DFT results

InGaZnO4 (amorphous), O atom (neighbours Ga at 1.88 Å (which has 4 O), Zn at 2.06 Å (6 O), Ga at 2.15 Å (5 O), In at 2.18 Å (5 O)), defect-free, melt-quenched sample 7, broadened by 1 eV, energy scale aligned to the experimental peak of ZnO; LAK with a full core hole on r2SCAN geometries (remark: such values missed their lab check; a learned potential made the glass); O K-edge absorption threshold (taken at a cross-section of 0.25 Mb) 531.90 eV; center of mass of the O K-edge XAS spectrum between 528 and 548 eV 538.70 eV; X-ray absorption peak energy Ep (O K edge, 1st of 3 peaks) 533.5 eV; O K-edge XAS peak position (peak 2 of 3) 537.1 eV; photon energy at the 3rd of 3 O K-edge absorption maxima 539.4 eV